Cu2BaGeSe4 in P3_121, #152 | DFT-r2SCAN | optical dielectric constant calculated with r2SCAN: 8.69
TiCu4Te4 in I-42m, #121 | DFT-r2SCAN | optical dielectric constant calculated with r2SCAN: 11.85
ZnCd4S5 in R3m, #160 | DFT-r2SCAN | optical dielectric constant calculated with r2SCAN: 5.51
BeY2CaO5 in Pna2_1, #33 | DFT-r2SCAN | optical dielectric constant calculated with r2SCAN: 4.06
CdMgSe2 in Pna2_1, #33 | DFT-r2SCAN | optical dielectric constant calculated with r2SCAN: 5.10
AlAgTe2 in I-42d, #122 | DFT-r2SCAN | optical dielectric constant calculated with r2SCAN: 7.60
orthorhombic ZnCu2GeS4 | DFT-r2SCAN | optical dielectric constant calculated with r2SCAN: 7.71 [observed: ZnCu2GeS4 (phase not stated): electronic permittivity = 6.3 (Sellmeier extrapolation to infinite wavelength, spectroscopic ellipsometry)]
YSbO4 in P-1, #2 | DFT-r2SCAN | optical dielectric constant calculated with r2SCAN: 4.02
orthorhombic LuLaO3 | DFT-r2SCAN | optical dielectric constant calculated with r2SCAN: 4.36
AlZnCdSbTe2 in Cm, #8 | DFT-r2SCAN | optical dielectric constant calculated with r2SCAN: 8.62
Sc2CaO4 in Fd-3m, #227 | DFT-r2SCAN | optical dielectric constant calculated with r2SCAN: 3.78
Ag3BO3 in R-3c, #167 | DFT-r2SCAN | optical dielectric constant calculated with r2SCAN: 5.13